Computed values

Q: What does PBEsol give for the (110) surface of CrMnCoSi (space group F-43m) (4.0 Å film) (remark: doubtful)?
A: The electronic density of states near the Fermi level (within about 0.2 eV) is 1.015 states/eV per atom, the spin polarization around the Fermi energy is 15.92 % and the largest single-site spin moment (m_max) is 3.050 μ_B.

Task: estimate the N12 result for the (110) facet of AgCu₂Zn₃ (space group P4/mmm, tetragonal) (6.0 Å film) (remark: doubtful).
Answer: electronic density of states near the Fermi level (within about 0.2 eV) 0.322 states/eV per atom

Task: estimate the HISS result for the (110) facet of ScTa₄Fe₅ (space group P4/mmm, tetragonal) (4.3 Å film).
Answer: electronic density of states near the Fermi level (within about 0.2 eV) 0.297 states/eV per atom, spin polarization around the Fermi energy -8.58 % and largest single-site spin moment (m_max) 2.602 μ_B

Task: estimate the r²SCAN+D3(BJ) result for the (100) surface of SrNbIr (space group P4/nmm) (9.1 Å film).
Answer: electronic density of states near the Fermi level (within about 0.2 eV) 1.104 states/eV per atom

Task: estimate the PBEsol result for the (001) facet of Ir₂In₅ (space group C2/c, monoclinic) (3.8 Å film).
Answer: electronic density of states near the Fermi level (within about 0.2 eV) 0.647 states/eV per atom

Task: estimate the HSE06 result for a slab model of the (101̄0) surface of Hf₆ZnSn₂ (about 13 Å thick (on the ordered crystal's own axes), with Sb for the outermost Sn).
Answer: electronic density of states near the Fermi level (within about 0.2 eV) 0.620 states/eV per atom

Q: What does r2SCAN give for MgAuP (space group P3m1, trigonal)?
A: The electronic density of states near the Fermi level (within about 0.2 eV) is 0.187 states/eV per atom.

Q: What does PBEsol give for Co₂ZnAl₃ (space group P4/mmm, tetragonal)?
A: The electronic density of states near the Fermi level (within about 0.2 eV) is 0.481 states/eV per atom, the spin polarization around the Fermi energy is 19.51 % and the largest single-site spin moment (m_max) is 0.288 μ_B.

Q: What does r2SCAN give for the (112̄0) facet of Pd₂NiGe₄ (space group R3̄m, rhombohedral) (3.9 Å film)?
A: The electronic density of states near the Fermi level (within about 0.2 eV) is 0.396 states/eV per atom.

Q: What does r2SCAN give for the (101) surface of WMo8 (space group I4/mmm) (8.9 Å film)?
A: The electronic density of states near the Fermi level (within about 0.2 eV) is 0.818 states/eV per atom.

Q: What does PBEsol give for RuNi2Cu (space group P-6m2)?
A: The electronic density of states near the Fermi level (within about 0.2 eV) is 1.061 states/eV per atom, the average Fermi velocity is 3.221 10⁵ m/s, the G_Hill is 92.61 GPa, the Hill Young's modulus EH is 245.2 GPa, the stiffness matrix element C11 is 375.2 GPa and the stiffness matrix element C12 is 176.3 GPa.

Task: estimate the vdW-DF2 result for Hf₂GaC (space group R3̄m, rhombohedral).
Answer: electronic density of states near the Fermi level (within about 0.2 eV) 0.289 states/eV per atom and average Fermi velocity 6.237 10⁵ m/s